First-principles data

Mg4Zn4Se7Te (P3m1) / MS-PBEl (remark: doubtful: it includes the strain energy of another functional's geometry) / ΔHf: -0.90 eV atom⁻¹